{"compound": "YZr5Al3", "space_group": "P6_3/mcm", "method": "r2SCAN", "states at the Fermi level [per eV per atom]": 0.75}